{"formula": "4H-SiC", "sg": "No. 186", "case": "Cl atom occupying a C lattice site adjacent to a Ga atom occupying a Si lattice site, 4H polytype, charge +1, spin 1/2, on the hexagonal site of C and the hexagonal site of Si, about Cs symmetry, nucleus: Si with 4 C at 1.88 to 1.90 Å and 1 Si at 2.63 Å, 2.63 Å from the atom with the most spin, mean of 2 alike", "xc": "r2SCAN on HSE06 geometries", "net spin on the atom (in its Voronoi cell) [electrons]": 0.050}
{"formula": "monoclinic HfO₂", "case": "Ca atom occupying a Hf lattice site adjacent to a Cu interstitial, charge 0, spin 1/2, about C1 symmetry, nucleus: Hf with 7 O at 2.00 to 2.27 Å, 3.74 Å from the atom with the most spin", "xc": "PBEsol on HSE06 geometries", "net spin on the atom (in its Voronoi cell) [electrons]": 0.004}